Simulation summary

Crystal  System  Functional  Remark  lg(k/s⁻¹) for the reaction starting from the adsorbed state, 250 °C
amorphous SiO2 film surface with an areal OH density of 4.1/nm²  reaction [C4H12NSi]* + Mo(CO)6 → [C4H12NSi]Mo(CO)5* + CO at a full inhibitor layer of bis(dimethylamino)dimethylsilane (bound by SiMe2(NMe2)2 + H* → SiC4H12N* + C2H7N; 2.1 per nm²), 1.45 nm² cell, gas at 10 Pa  transition-state theory on ωB97M-V//r2SCAN+rVV10  not checked against measurements; one patch of a glass that a learned potential made; the slab has a lower form; with estimated vibrations  -3.6